At the PBE level, Co3MnFeSi3 (space group P-31m, trigonal) shows a net magnetic moment of 0.63 μB/atom.

According to RPBE, BiTaO4 (space group Cmmm) (remark: doubtful: it includes the strain energy of another functional's geometry) has a formation energy of -1.95 eV/atom.

According to PBEsol, LiLaCdP2 (space group Pmmm, orthorhombic) (P = 2.5 GPa) has a computed band gap of 0.00 eV.

At the LDA level, Al3AsSb2 (space group P3m1, trigonal) shows a hole mass (harmonic mean over directions) of 0.164 m_e.

According to r2SCAN+D3(BJ), ordered AlP0.5Sb0.5 (space group R3m, rhombohedral) (P = 8 GPa) has a volume of 22.2 Å³/atom.

At the PBEsol level, Sr3Al2Sn2 (space group Immm, orthorhombic) (biaxially strained by +4.5% in the (001) plane) shows a longest distance from Sn to its first shell of neighbours of 2.764 Å and a strain normal to the (001) plane of -2.147 %.

At the PET-OMat-S (machine-learned potential) level, HfWTi2O8 (space group Cmm2) shows a lowest optical phonon at the zone centre (negative if imaginary) of -240.3 cm⁻¹.

Measurements on unstrained GaAs0.5Sb0.5 (alloy, F-43m) find a band gap of 0.81 eV. At the optB88-vdW level, CuAu-I-type GaAs0.5Sb0.5 (in the unit cell of In2AsSb) shows a computed band gap of 0.00 eV.

According to PBEsol, ordered Zr0.2Ti0.8N (space group I4/m, tetragonal) (-1.5% [100] uniaxial strain) has a density of states within about 0.2 eV of the Fermi level of 0.422 states/eV per atom, an energy relative to the unstrained cell of 3.534 meV/atom and a uniaxial stress, positive in tension of -7.955 GPa.

At the PET-OMat-S (machine-learned potential) level, ordered Ge1.5Si1.5N4 (space group Imm2, orthorhombic) (-3% [100] uniaxial strain) shows an energy relative to the unstrained cell of 13.72 meV/atom and a uniaxial stress, positive in tension of -16.09 GPa.

At the PBE level, La2FeAlO6 (space group P4/mmm, tetragonal) (P = 5 GPa) shows a density of states within about 0.2 eV of the Fermi level of 0.256 states/eV per atom and a spin polarisation near the Fermi level of -57.20 %.

At the PET-OMat-S (machine-learned potential) level, Sr2TiRuO6 (space group P4/mmm) (+3.6% biaxial strain in the (100) plane, other dimensions held) shows an energy relative to the unstrained cell of 34.74 meV/atom and a mean in-plane stress, positive in tension of 11.47 GPa.